* PZT 40/60 (Pmm2, #25): r2SCAN+U calculated density 7.76 g cm⁻³, energy above the convex hull of competing phases 27 meV atom⁻¹
* Cu2GaAlTe4 (I-4): r2SCAN+rVV10 E_form -0.4 eV/atom